Calculated properties

Crystal	Symmetry	System	Method	Remark	Result	measured
orthorhombic Co2Cr2O7	Fdd2, #43	-	DFT (r2SCAN)	-	largest spin moment on one atom 2.730 μB	-
rhombohedral ordered Hg0.5Zn0.5Se	R3m, #160	-	PBE+D3(BJ)	-	volume 26.2 Å³/atom	-
orthorhombic PbAl2S4	Cccm, #66	ε_biax = +1% in the (001) plane	DFT (PBEsol)	-	hole mass (harmonic mean over directions) 0.785 m_e; energy relative to the unstrained cell 1.205 meV/atom; mean in-plane stress, positive in tension 0.928 GPa	-
Zn3SSeTe	Cm	-1.6% uniaxial strain along [010]	HSE06@PBE	-	computed band gap 1.77 eV	-
monoclinic CoAu2Cu	C2/m, #12	pressure: 3 GPa	revPBE	-	net magnetic moment 0.43 μB/atom	-
stannite Cu2FeSnS4	-	uniaxial [110] strain of +1.5%	DFT (PBE)	-	density of states within about 0.2 eV of the Fermi level 0.327 states/eV per atom; spin polarisation near the Fermi level -62.20 %; largest spin moment on one atom 3.052 μB; energy relative to the unstrained cell 0.994 meV/atom; uniaxial stress, positive in tension 1.159 GPa	-
tetragonal GeSn5	I-4m2, #119	pressure: 1 GPa	DFT (PBEsol)	-	lattice constant a 4.491 Å; lattice constant c 19.08 Å; density 5.750 g/cm³; mean distance to the nearest neighbour 2.732 Å; mean distance from the Sn site to its 4 nearest neighbours 2.768 Å	-
monoclinic Ni2AuAg	C2/m, #12	without spin polarization	r²SCAN+rVV10	-	density of states within about 0.4 eV of the Fermi level 1.115 states/eV per atom	-
orthorhombic ZrNiSi2	Pmn21, #31	ε_biax = +1.5% in the (100) plane	SevenNet-0 (machine-learned potential)	-	energy relative to the unstrained cell 2.353 meV/atom; mean in-plane stress, positive in tension 1.547 GPa	-
MnTe	-	two-dimensional (2D) nanosheet, lattice parameters set to CuTe values	r²SCAN+rVV10	doubtful	work function 4.45 eV	-
AgCuS	P4/nmm	+2.4% biaxial strain in the (100) plane	DFT (PBEsol)	-	lattice constant c 6.149 Å; density 7.255 g/cm³; mean distance to the nearest neighbour 2.460 Å; shortest distance from Ag to its first shell of neighbours 2.597 Å; longest distance from Ag to its first shell of neighbours 2.900 Å; strain normal to the (100) plane -3.110 %	unstrained AgCuS (stromeyerite, Cmcm): density 6.26 g/cm³
Sb2AsPO10	C2	+1.5% uniaxial strain along [001], other dimensions held	DFT (PBE)	-	computed band gap 1.97 eV	-
orthorhombic Li2MnNbO4	Imma, #74	ε_biax = -0.75% in the (010) plane	DFT (PBE)	-	lattice constant a 5.825 Å; lattice constant b 6.189 Å; lattice constant c 8.891 Å; density 4.678 g/cm³; mean distance to the nearest neighbour 2.082 Å; shortest distance from O to its first shell of neighbours 2.011 Å	-
monoclinic Ga4Al2PAs5	Cm, #8	-	PBE0@PBE	-	computed band gap 2.43 eV	-
orthorhombic AuVF4	Pmmn, #59	-	PBE+U	-	volume 18.3 Å³/atom	-
orthorhombic RbNiInF6	Imma, #74	-	PBE+U	-	lattice constant a 7.476 Å; lattice constant b 7.814 Å; lattice constant c 10.72 Å	-
trigonal PbGeC2	P3m1, #156	-	PET-MAD-S 1.6 (machine-learned potential)	-	lowest optical phonon at the zone centre (negative if imaginary) 57.01 cm⁻¹	-
WMoS2Te2	P-6m2	-1.6% biaxial strain in the (0001) plane	r²SCAN+rVV10	-	volume 21.0 Å³/atom	-
AlB3P4	C2/m	-	PBE+D3(BJ)	-	formation energy 0.04 eV/atom	-
NbW3S8	P-6m2	-1% biaxial strain in the (0001) plane	GFN1-xTB (tight binding)	-	volume 16.7 Å³/atom	-
monoclinic ordered SnGe0.5Si1.5N4	Pm, #6	ε_biax = +2.4% in the (001) plane	DFT (PBEsol)	-	energy relative to the unstrained cell 10.48 meV/atom; mean in-plane stress, positive in tension 5.670 GPa	-
cubic MgLu2Al	Fm-3m, #225	-	DFT (PBEsol)	-	density of states within about 0.2 eV of the Fermi level 0.577 states/eV per atom; mean Fermi velocity 4.029 10⁵ m/s	-
trigonal In2GaP3	P3m1, #156	-	DFT (r2SCAN)	-	bulk modulus 73 GPa	-
fcc Ti	-	-	PET-OMAD-S (machine-learned potential)	-	elastic constant C11 87.37 GPa; elastic constant C12 103.5 GPa; elastic constant C44 50.32 GPa	-
Ge4S4Te3Se	-	sheet	DFT (PBEsol)	doubtful	work function 4.76 eV	-
tetragonal BaYAs	I4/mmm, #139	-	DFT (PBEsol)	-	density of states within about 0.2 eV of the Fermi level 1.073 states/eV per atom	-
monoclinic Tl4O3	P21/m, #11	-	PBE+D3(BJ)	-	mean distance from the Tl site to its first shell of neighbours 2.415 Å	-
orthorhombic ordered Si0.5Ge0.5	Pmm2, #25	ε_biax = +2.4% in the (001) plane	Tersoff (force field)	-	lowest optical phonon at the zone centre (negative if imaginary) 124.7 cm⁻¹	-
L12 Pt3Ni	Pm-3m	-	DFT (PBE)	doubtful	mean Fermi velocity 2.856 10⁵ m/s	-
InAl2Sb3	P3m1	-	PET-OMAD-S (machine-learned potential)	-	shear modulus (Hill average) 25.14 GPa; Young's modulus (Hill average) 63.88 GPa; elastic constant C11 84.21 GPa; elastic constant C12 27.94 GPa; elastic constant C13 25.21 GPa; elastic constant C33 92.61 GPa	-
orthorhombic FePtNi	Imm2, #44	-	MACE-MPA-0 (machine-learned potential)	-	lowest optical phonon at the zone centre (negative if imaginary) 128.3 cm⁻¹	-
rhombohedral ordered In0.8Al0.2Sb	R3m, #160	-	PET-MAD-S 1.6 (machine-learned potential)	-	bulk modulus 45 GPa	-